Ga4B3As7 in R3m, #160, +2% biaxial strain in the (0001) plane
functional: DFT (r2SCAN)
energy relative to the unstrained cell: 8.931 meV/atom
mean in-plane stress, positive in tension: 3.675 GPa

TaTiCo6 in Pmm2, #25, -2% biaxial strain in the (001) plane
functional: EAM (force field)
energy relative to the unstrained cell: 8.332 meV/atom
mean in-plane stress, positive in tension: -5.471 GPa

CdHgZn3Se5 in Imm2, +3% biaxial strain in the (001) plane, other dimensions held
functional: Stillinger-Weber (force field)
energy relative to the unstrained cell: 19.07 meV/atom
mean in-plane stress, positive in tension: 3.921 GPa

Ba2InTe4 in P21/m, #11, +2% biaxial strain in the (001) plane
functional: PET-OMAD-S (machine-learned potential)
energy relative to the unstrained cell: 3.896 meV/atom
mean in-plane stress, positive in tension: 0.794 GPa

CuBS2 in P21, +1.5% uniaxial strain along [001]
functional: DFT (r2SCAN)
energy relative to the unstrained cell: 1.156 meV/atom
uniaxial stress, positive in tension: 1.752 GPa

YbMn2Ge2 in I4/mmm, #139, +1.6% biaxial strain in the (001) plane
functional: PET-OMat-S (machine-learned potential)
remark: not the ground state
energy relative to the unstrained cell: 4.935 meV/atom
mean in-plane stress, positive in tension: 2.896 GPa

CaInAlSe4 in I-4, #82, +2% biaxial strain in the (100) plane
functional: DFT (LDA)
energy relative to the unstrained cell: 3.384 meV/atom
mean in-plane stress, positive in tension: 1.006 GPa

PbSnMgTe3 in Imm2, #44, +3% biaxial strain in the (100) plane, other dimensions held
functional: vdW-DF2
energy relative to the unstrained cell: 11.00 meV/atom
mean in-plane stress, positive in tension: 1.496 GPa

stannite Cu2CdSnS4 in I-42m, +1% uniaxial strain along [100]
functional: MS0
energy relative to the unstrained cell: 0.229 meV/atom
uniaxial stress, positive in tension: 0.565 GPa

Zr2MoGe2 in P4/mbm, #127, +1% biaxial strain in the (100) plane
functional: DFT (r2SCAN)
energy relative to the unstrained cell: 2.139 meV/atom
mean in-plane stress, positive in tension: 2.033 GPa

La4Ti3O12 in R-3, #148, +1.6% biaxial strain in the (0001) plane, other dimensions held
functional: PET-OMat-S (machine-learned potential)
energy relative to the unstrained cell: 7.626 meV/atom
mean in-plane stress, positive in tension: 5.829 GPa

rock-salt YN in Fm-3m, #225, +1.6% biaxial strain in the (110) plane, other dimensions held
functional: MACE-MPA-0+D3(BJ) (machine-learned potential)
energy relative to the unstrained cell: 9.253 meV/atom
mean in-plane stress, positive in tension: 6.175 GPa

ordered Ga0.25Al0.75P in Pmm2, #25, -1.5% biaxial strain in the (100) plane
functional: DFT-PBEsol
energy relative to the unstrained cell: 5.281 meV/atom
mean in-plane stress, positive in tension: -2.718 GPa

titanite-type CaGe2O5 in C2/c, +2.4% biaxial strain in the (100) plane
functional: DFT-PBEsol
energy relative to the unstrained cell: 11.51 meV/atom
mean in-plane stress, positive in tension: 6.819 GPa

HfSnS4 in C2/m, +3% biaxial strain in the (100) plane, other dimensions held
functional: r2SCAN+D3(BJ)
energy relative to the unstrained cell: 19.57 meV/atom
mean in-plane stress, positive in tension: 4.404 GPa

Zr5Ge3 in P63/mcm, +2% biaxial strain in the (0001) plane, other dimensions held
functional: PET-MAD-S 1.6 (machine-learned potential)
energy relative to the unstrained cell: 14.48 meV/atom
mean in-plane stress, positive in tension: 5.616 GPa